## gaseous SbO2Cl, name: chlorodioxoantimony
ωB97X-D3(BJ) results
Sb-O distance (center to ligand): 1.783 Å
Sb-Cl distance: 2.285 Å
Cl-Sb-O angle: 111 degrees
O-Sb-O angle: 138 degrees

## second intermediate in the aqueous cleavage of the Sb-O bond of Sb(OH)2-OSb(OH)2 (a cluster model of the native oxide of a III-V compound of Sb) by HF2⁻, 3 further explicit waters, etchant at 1 mol/L, associative path; at this point: adduct
B3LYP-D4/C-PCM results
Sb-O distance (bond to the leaving group): 2.331 Å
Sb-F distance (new bond): 2.086 Å
angle between the new bond and the bond to the leaving group: 164 degrees